First-principles data

Q: What does r2SCAN+rVV10 give for a surface O atom (bonded to 2 Al; 4.9 Å below the adsorbate-free surface's top heavy atom) beside reacted Mo(NtBu)2(NMe2)2 (turned into C12H31MoN4 (with H from the slab, on O)) on a-Al2O3 functionalized with OH at 7.2 groups/nm² (0.45 nm⁻² coverage) (remark: one small patch, and a learned potential made the glass; the surface is metastable, as it has a lower form; other products may be lower)?
A: The smallest bonded O–Al distance is 1.70 Å and the length of the longest oxygen–aluminum bond is 1.72 Å.